| Formula | Theory | Interfacial spacing d [Å] |
|---|---|---|
| AgMg(110) on LiCl(001) (rock salt structure) | r2SCAN+rVV10 | 3.19 |